Cu interstitial in a-Ni$_{55}$W$_{45}$, initially placed in the largest voids and relaxed, averaged over sites | r²SCAN (remark: a learned potential made the glass) | Bader effective charge of Cu at the easiest hop's saddle, positive for electron loss -0.23 e | Bader volume of Cu at the saddle point of the lowest-barrier hop 11.7 Å3 | magnetic moment of Cu at the saddle point of the lowest-barrier hop 0.0 Bohr magnetons | shortest interatomic distance to Cu at the saddle point of the minimum-barrier jump 2.25 Å
gaseous TiCl(NMe2)2⁻, triplet, anion of: chlorobis(dimethylamido)titanium | PBE0-D3(BJ)//ωB97X-D3(BJ) (remark: the singlet is spin-contaminated, so the true gap may differ much; a ground state's spin is unsure) | ΔE(triplet → singlet) excluding zero-point energy 0.25 eV